## MgZrPtPd (F-43m), (110) surface, 6.9 Å film
r²SCAN results
mean nearest-neighbour (NN) spacing: 2.731 Å
film thickness t from the outermost nuclear positions: 4.953 Å
minimum nearest-neighbour distance: 2.658 Å

## Mo3 N4 Ta2 W1 (110) surface (P4mm, tetragonal), 6.4 Å film
r²SCAN results
mean nearest-neighbour (NN) spacing: 2.108 Å
film thickness t from the outermost nuclear positions: 4.551 Å
minimum nearest-neighbour distance: 2.035 Å

## Bi1 Ge1 Sb1 Te4 (C2/m, monoclinic), two-dimensional structure, 2 layers
r²SCAN+rVV10 results
mean nearest-neighbour (NN) spacing: 2.981 Å
thickness t measured between outermost atomic centres: 24.86 Å
mean interlayer d-spacing: 13.93 Å

## V1 W3 (110) surface (Fm-3m, cubic), 6.6 Å film
r²SCAN results
mean nearest-neighbour (NN) spacing: 2.660 Å
film thickness t from the outermost nuclear positions: 4.312 Å
minimum nearest-neighbour distance: 2.653 Å

## In5As2Sb3 (Cm), (010) surface, 6.7 Å film
r²SCAN results
mean nearest-neighbour (NN) spacing: 2.698 Å
film thickness t from the outermost nuclear positions: 5.182 Å
minimum nearest-neighbour distance: 2.617 Å

## Cd1 Hg2 Se1 Te2 (100) surface (Imm2, orthorhombic), 4.5 Å film
r²SCAN results
mean nearest-neighbour (NN) spacing: 2.681 Å
film thickness t from the outermost nuclear positions: 3.006 Å
minimum nearest-neighbour distance: 2.577 Å

## C1 Ga1 V3 (110) surface (Cmcm, orthorhombic), 8.5 Å film
r²SCAN results
mean nearest-neighbour (NN) spacing: 2.065 Å
film thickness t from the outermost nuclear positions: 7.497 Å
minimum nearest-neighbour distance: 1.878 Å

## ordered Mg0.5Zn0.5S (11-20) surface (P3m1, trigonal), 9.7 Å film
HSE results
mean nearest-neighbour (NN) spacing: 2.334 Å
film thickness t from the outermost nuclear positions: 8.190 Å
minimum nearest-neighbour distance: 2.250 Å

## As2 Cu1 Mn2 O8 (001) surface (P-1, triclinic), 12.3 Å film
r²SCAN results
mean nearest-neighbour (NN) spacing: 1.759 Å
film thickness t from the outermost nuclear positions: 11.12 Å
minimum nearest-neighbour distance: 1.667 Å

## Co3 Ga1 Sc2 (10-10) surface (P63/mmc, hexagonal), 8.6 Å film
r²SCAN results
mean nearest-neighbour (NN) spacing: 2.501 Å
film thickness t from the outermost nuclear positions: 7.192 Å
minimum nearest-neighbour distance: 2.236 Å

## AlPSiS (P3m1), sheet, 1 layer
HSE06+D3 results
mean nearest-neighbour (NN) spacing: 2.282 Å
thickness t measured between outermost atomic centres: 4.474 Å
unit cell dimension a: 3.537 Å

## F6 Ni1 Sr1 (11-20) surface (R-3m, rhombohedral), 3.6 Å film
HSE results
mean nearest-neighbour (NN) spacing: 1.868 Å
film thickness t from the outermost nuclear positions: 2.447 Å
minimum nearest-neighbour distance: 1.770 Å

## CrIr5 (Amm2), (110) surface, 4.6 Å film
GGA-PBEsol results
remark: doubtful
mean nearest-neighbour (NN) spacing: 2.487 Å
film thickness t from the outermost nuclear positions: 3.162 Å
minimum nearest-neighbour distance: 2.416 Å

## silver nickel oxide (AgNiO2) (C2/c, monoclinic), (001)-oriented surface, 9.9 Å film
r²SCAN results
mean nearest-neighbour (NN) spacing: 1.927 Å
film thickness t from the outermost nuclear positions: 8.115 Å
minimum nearest-neighbour distance: 1.851 Å

## Ga1 In3 N5 Sc1 (100) surface (Imm2, orthorhombic), 3.4 Å film
r²SCAN results
mean nearest-neighbour (NN) spacing: 1.983 Å
film thickness t from the outermost nuclear positions: 5.105 Å
minimum nearest-neighbour distance: 1.830 Å

## Nb1 Pd2, (010)-oriented slab, about 10 Å thick, with Ni for the outermost Pd
GGA-PBEsol results
mean nearest-neighbour (NN) spacing: 2.615 Å
thickness t measured between outermost atomic centres: 7.558 Å
shortest interatomic distance between a substituted site and the remainder of the film: 2.523 Å

## Ag2 In1 Sr2 (100) surface (C2/c, monoclinic), 20.5 Å film
r²SCAN results
mean nearest-neighbour (NN) spacing: 3.008 Å
film thickness t from the outermost nuclear positions: 18.72 Å
minimum nearest-neighbour distance: 2.825 Å

## platinum monoboride (PtB) (P-3m1, trigonal), (11-20)-oriented surface, 9.2 Å film
r²SCAN results
mean nearest-neighbour (NN) spacing: 1.998 Å
film thickness t from the outermost nuclear positions: 7.598 Å
minimum nearest-neighbour distance: 1.862 Å

## Zn2GaPN4 (I-4), (100) surface, 11.1 Å film
GGA-PBEsol results
mean nearest-neighbour (NN) spacing: 1.767 Å
film thickness t from the outermost nuclear positions: 10.87 Å
minimum nearest-neighbour distance: 1.587 Å

## Mo1 Ni2 Si3 (11-20) surface (R3m, rhombohedral), 7.5 Å film
r²SCAN results
mean nearest-neighbour (NN) spacing: 2.298 Å
film thickness t from the outermost nuclear positions: 5.779 Å
minimum nearest-neighbour distance: 2.240 Å

## Sc2TeS (P63/mmc), (11-20) surface, 9.5 Å film
r²SCAN results
mean nearest-neighbour (NN) spacing: 2.590 Å
film thickness t from the outermost nuclear positions: 8.438 Å
minimum nearest-neighbour distance: 2.462 Å

## Br1 O2 U1 (Cmcm, orthorhombic), two-dimensional structure, 2 layers
rVV10 results
mean nearest-neighbour (NN) spacing: 2.335 Å
thickness t measured between outermost atomic centres: 17.71 Å
mean interlayer d-spacing: 10.08 Å

## Sn2S3Te (Pmc21), sheet, 1 layer
r²SCAN+D3(BJ) results
mean nearest-neighbour (NN) spacing: 2.625 Å
thickness t measured between outermost atomic centres: 3.298 Å
unit cell dimension a: 3.789 Å
b lattice parameter: 6.494 Å

## Ge1 La1 Se1 Y1 (11-20) surface (R3m, rhombohedral), 4.2 Å film
r²SCAN results
mean nearest-neighbour (NN) spacing: 2.779 Å
film thickness t from the outermost nuclear positions: 2.150 Å
minimum nearest-neighbour distance: 2.757 Å